| formula | symmetry | expt. | method | remark | ΔHf [eV atom⁻¹] |
|---|---|---|---|---|---|
| half-Heusler IrZrAs | - | - | PBEsol | - | -0.92 |
| CdPt5 | Cmmm, No. 65 | - | r²SCAN | - | -0.17 |
| BaCsP | P4/nmm, No. 129 | - | PET-OMat-S+D3(BJ) (machine-learned potential) | - | -0.68 |
| PdCu4Bi | F-43m | - | PBEsol | - | 0.02 |
| Ti4MoCo5 | P4/mmm | - | MS-B86bl | doubtful: it includes the strain energy of another functional's geometry | -0.31 |
| Ba4TeSI2 | P2/m, No. 10 | - | r²SCAN+SOC | - | -1.99 |
| Mn4CP | I422, No. 97 | - | r²SCAN | - | 0.05 |
| manganese monosulfide | I-4m2, No. 119 | MnS (amorphous): formation enthalpy -51.1 kcal/mol, or -1.11 eV/atom (298 K, precipitated) | PBEsol | - | -0.56 |
| BiCo2K3O6 | C2/m, No. 12 | - | PBEsol | not the ground state | -1.09 |
| Cu4YIn | F-43m, No. 216 | - | r²SCAN | - | -0.31 |
| ZrCuGa | F-43m | - | vdW-DF-cx | - | -0.38 |
| YInSc2N4 | P4mm, No. 99 | - | PET-MAD-S 1.6 (machine-learned potential) | - | -1.56 |
| CoPS | P213 | - | r²SCAN+rVV10 | - | -0.68 |
| SnCoAg2S4 | I-42m, No. 121 | - | r²SCAN+rVV10 | not the ground state | -0.40 |
| Cu3Ni2Ba | P6/mmm, No. 191 | - | HSE06 | - | 0.07 |
| CrFe2I6 | C2/m | - | r²SCAN+rVV10 | - | -0.64 |
| RhNa2O2F | P-3m1, No. 164 | - | r²SCAN+D3(BJ) | - | -1.92 |
| AlAuLa | P-62m, No. 189 | - | HSE06 | doubtful: it includes the strain energy of another functional's geometry | -0.79 |
| Sc4BiSb3Se4 | I4mm | - | N12 | - | -1.01 |
| C3GeSi6 | R3m, No. 160 | - | r²SCAN | - | 0.30 |
| Al2GaInSb4 | P-4m2, No. 115 | - | LDA | doubtful: it includes the strain energy of another functional's geometry | -0.11 |
| Ti4C2PS | P-6m2, No. 187 | - | LDA | doubtful: it includes the strain energy of another functional's geometry | -1.33 |
| Sn2NiCo2 | R3m, No. 160 | - | optPBE-vdW | - | 0.18 |
| CuAu-ordered Al0.5Ga0.5N | - | - | PET-OMat-S (machine-learned potential) | - | -0.98 |